DFT results

crystal & space group & system & method & n-type Seebeck coefficient S (10¹⁹ cm⁻³, 600 K, DOS-proportional scattering) [μV/K] & thermopower at 600 K for 10¹⁹ cm⁻³ hole doping with a scattering rate proportional to the density of states [μV/K] \\
\hline
MoTe2 & P6_3/mmc, #194 & temperature: 600, bands: hse06, doping: 19 & Boltzmann transport with scattering in proportion to the density of states (r2SCAN's bands fitted to HSE06's, with spin-orbit coupling) & -373 & 394 \\